DFT-r2SCAN gives a (010) slab of NbMo2 (Fmmm) (4.5 Å film) (remark: doubtful: it includes the strain energy of another functional's geometry) an E_surf of 2.70 J/m².